Computed values

The point defect Li_Mg in tetragonal magnesium fluoride was studied in DD-RSH-CAM, where its d_min(Li–F), q = +1 equals 1.95 Å, its Δr(Li) from the lattice site, q = +1 equals 0.00 Å, its d_min(Li–F), q = 0 equals 1.77 Å, its Δr(Li) from the lattice site, q = 0 equals 0.38 Å, its d_min(Li–F), q = -1 equals 2.03 Å and its Δr(Li) from the lattice site, q = -1 equals 0.01 Å.